{"formula": "SiN2", "sg": "#205", "case": "Nb incorporated on the Si sublattice (Nb_Si), 1 in 16", "xc": "hybrid DFT (HSE06)", "calculated gap between the highest occupied and lowest unoccupied levels [eV]": 1.830, "net spin magnetization integrated over the cell [μ_B]": 1, "max. atomic spin moment ms [μ_B]": 0.536}
{"formula": "CaRh2Ge2", "sg": "#139", "case": "(100) surface plane, 4.1 Å film", "xc": "hybrid DFT (HSE06)", "calculated bandgap energy [eV]": 0.00}
{"formula": "HfTa2Si2", "sg": "#127", "xc": "vdW-DF-C09", "remark": "doubtful: it includes the strain energy of another functional's geometry", "E_f [eV atom⁻¹]": -0.68}
{"formula": "Hg3ZnS4", "sg": "#215", "case": "neutral Hg-site vacancy (V_Hg), 32-atom cell", "xc": "DFT (PBEsol)", "calculated largest energy gap near the Fermi level [eV]": 0.290, "calculated gap between the highest occupied and lowest unoccupied levels [eV]": 0.000}
{"formula": "InAl4P3Sb2", "sg": "R3m", "case": "(11-20) surface, 4.1 Å film", "xc": "sX-LDA", "calculated direct gap Eg,dir [eV]": 2.191}
{"formula": "pyrite-type SnO2", "case": "Pd incorporated on the Sn sublattice (Pd_Sn), 1 in 8", "xc": "PET-MAD-S 1.6 (machine-learned potential)", "substitution energy E_sub [eV]": 4.39}
{"formula": "ReCl2Br2", "sg": "Immm", "case": "Se substituting for Cl, 1 in 12", "xc": "PBEsol0", "remark": "doubtful", "calculated largest energy gap near the Fermi level [eV]": 1.458}
{"formula": "Co3Si", "sg": "I4/mcm", "case": "(101) surface, 6.0 Å film", "xc": "hybrid DFT (HSE06)", "remark": "doubtful: it includes the strain energy of another functional's geometry", "surface energy [J/m^2]": 1.58}